In2ZrBr6 (space group R-3, No. 148) by r2SCAN+rVV10 with independent particles and HSE06's gap, at long wavelengths => long-wave birefringence by independent particles 0.099, long-wave refractive index by independent particles 2.24
Na3PaTe4 (space group Cmmm, No. 65) by r2SCAN+rVV10 => net magnetic moment 0.0 μB per atom